r2SCAN run on Ir2BaSi2 (P2_1/c), v_{Ir}×, Wyckoff position 4e at (0.14, 0.67, 0.67), Ir-rich limit finished: formation energy before relaxation = 2.84 eV, total magnetic moment change ΔM = 0.0 μ_B
PBE0 run on InGaZnO4 (P2/m), N on O's site next to Zn on Ga's site, an ordered alloy (remark: N_O–Zn_Ga(+3) may not be converged; the host may rearrange around N_O–Zn_Ga(+2)) finished: charge-state transition level (+3/+2) referenced to the VBM = 1.80 eV
r2SCAN run on PdLaP (10-10) (P6_3/mmc), top layer PdP, then 2 La finished: surface energy = 1.42 J/m2
r2SCAN with HSE06 band edges run on chalcopyrite BeSiN2, vanadium dopant on a beryllium site finished: number of unpaired spins in charge state +3 = 0.00, number of unpaired spins in charge state +2 = 1, number of unpaired spins in charge state +1 = 2, number of unpaired spins in charge state 0 = 3
r2SCAN+rVV10 with HSE06 band edges run on chalcopyrite AgGaSe2 (I-42d), interstitial Se finished: number of unpaired spins in charge state +1 = 1, number of unpaired spins in charge state 0 = 0.00
r2SCAN run on brookite TiO2 (001), top layer O, then O and Ti finished: average surface stress (fxx + fyy)/2 (positive in tension) = -0.8 N/m
r2SCAN+rVV10 with HSE06 band edges run on K4GeSe4 (P-43n), K vacancy, site 8e at 0.15 0.15 0.15 (remark: further charges may be stable) finished: charge-state transition level (0/-1) referenced to the VBM = 1.18 eV, charge-state transition level (0/-1) under the CBM = 2.05 eV
r2SCAN+rVV10 run on ordered Mg0.75Zn0.25Te (110) (P-43m), top layer MgZnTe2, then Mg2Te2 and, on the other side, top layer Mg2Te2, then MgZnTe2 finished: averaged surface energy E_surf = 0.45 J/m2, mean surface stress (fxx + fyy)/2 (tension positive) = 0.2 N/m
r2SCAN+rVV10 with HSE06 band edges run on 2H-WS2 (P6_3/mmc), Ni_{i}, defect formation energy minimized over growth conditions (remark: further charges may be stable) finished: formation energy (charge +2, Fermi level at VBM) = 1.03 eV, formation energy (charge +1, Fermi level at VBM) = 0.51 eV, formation energy (charge 0, Fermi level at VBM) = 0.61 eV
r2SCAN run on Y4IrIn (F-43m), (111) surface, ending in 3 Y over Y finished: workfunction = 3.09 eV
r2SCAN with HSE06 band edges run on BaZnGaF7 (P21/c), O on F's site, site 4e at 0.02 0.52 0.73 finished: number of unpaired spins in charge state +1 = 2, number of unpaired spins in charge state 0 = 1, number of unpaired spins in charge state -1 = 0.00
r2SCAN with HSE06 band edges run on beta-Cs2SO4, v_{Cs}, direct coordinates 0.33 0.25 0.91, Wyckoff symbol 4c (remark: further charges may be stable) finished: number of unpaired spins in charge state 0 = 1, number of unpaired spins in charge state -1 = 0.00